1. AuNiSn₂ [P6̄m2, #187]: AM05 cell volume per atom 19.5 Å3/atom
2. TaVW₂S₈ [Pmm2, #25]: PBE+D3(BJ) cell volume per atom 17.6 Å3/atom
3. Hf₂ZrSnO₈ [Cmmm, #65], at 3 GPa: DFT-PBE cell volume per atom 12.6 Å3/atom
4. TiGe2O6 [C222]: DFT-PBEsol cell volume per atom 17.7 Å3/atom
5. Mg3HgS2Se2 [Cm]: PET-OMat-S (machine-learned potential) cell volume per atom 25.8 Å3/atom
6. TiWGe [P-62m], -1% biaxial strain in the (11-20) plane: MACE-MPA-0 (machine-learned potential) cell volume per atom 15.6 Å3/atom
7. TiMoCo₆ [P6̄m2, #187]: MACE-MPA-0 (machine-learned potential) cell volume per atom 11.6 Å3/atom
8. InGaSe₂ [P6̄m2, #187]: revPBE+D3(BJ) cell volume per atom 26.5 Å3/atom
9. HfZr₃C₄ [Pm3̄m, #221], -1.2% biaxial strain in the (110) plane: PET-OMat-S (machine-learned potential) cell volume per atom 12.7 Å3/atom
10. LiMg [P6̄m2, #187]: DFT-PBE cell volume per atom 21.3 Å3/atom
11. NbWSSe₃ [P3m1, #156], -2% biaxial strain in the (0001) plane: PBE+D3(BJ) cell volume per atom 19.2 Å3/atom
12. Cr4GaInC2 [P-6m2]: DFT-PBEsol cell volume per atom 11.5 Å3/atom